Computed values

According to harmonic transition-state theory on rev-vdW-DF2, the elementary step H2O* → OH* + H* on Cl-covered Mo(110) with 5.3 preadsorbed Cl atoms per nm² (A = 1.12 nm²) (remark: this method missed its lab check on clean surfaces' barriers) has a log10 of the rate constant of the forward reaction in s⁻¹ at 200 °C of 6.7, a log10 of the rate constant of the forward reaction in s⁻¹ at 300 °C of 7.8, a log10 of the rate constant of the forward reaction in s⁻¹ at 400 °C of 8.6 and a log10 of the reverse reaction rate per site in s⁻¹ at unit coverages and 300 °C of -1.9.